First-principles data

1. α-cristobalite SiO2(101) with a single-silanol density of 4.9 nm⁻², band of the antisymmetric C-H stretch of CH3 bonded to Si (6 modes per cell) at the reacting site before the step O-SiMe3* + Sn(NMe2)4 → O-Sn(NMe2)3* + SiMe3(NMe2) (earlier: SiMe3(NMe2) binds at O-H and loses NMe2 as HNMe2), in-plane cell area of 1.6 nm²: DFT-PBEsol (remark: not checked against measurements; rough, from few k-points) I_IR per cell (in-plane, x + y) 15 km/mol